When a cubic MgO (100) slab model (rock salt, Fm-3m, 7 cation layers, no substrate) (bare 3×3 supercell of 79 Å² with 1 Sr substituting for Mg, dopants in the surface cation layer) is calculated with r2SCAN+rVV10 (remark: not checked against measurements), the solution energy (taking up rock-salt SrO and giving off rock-salt MgO) is 0.161 eV per Sr and the change on doping in the vacuum-level step (face near the dopants minus far face) is -1.05 eV.
We ran LDA on r2SCAN+rVV10 geometries on an isolated slab with 6 metal-atom layers built from bulk antipolar Pbca Hf0.5Zr0.5O2 in the (001) orientation (indexed on a 10.0 × 5.2 × 5.1 Å cell, Hf and Zr in alternate planes, bare, 1 Sr for Hf and 1 O vacancy per 53 Å² cell, dopants in the second cation layer) (remark: not checked against measurements; includes a lasting rearrangement of the host) and found that its solution energy (taking up rock-salt SrO and giving off monoclinic HfO2) is -0.285 eV per Sr and its change on doping in the vacuum-level step (face near the dopants minus far face) is 1.87 eV.